Simulation summary

When the reaction Pt(MeCp)(CH2)(CH3)2* → Pt(MeCp)(CH3)2* + CH2* on Si-terminated PtSi(011) (axes b < a < c) is calculated with r²SCAN+rVV10//rev-vdW-DF2 (remark: the same calculation in rev-vdW-DF2 missed its lab check; the barrier may be far too high, as the path may not begin at the reactant's lowest pose), the activation energy (E_a) relative to the adsorbed reactant state is 1.54 eV.